r2SCAN+D3(BJ) gives C4N5Se3 [P-1, #2] an E_form of 0.46 eV atom⁻¹.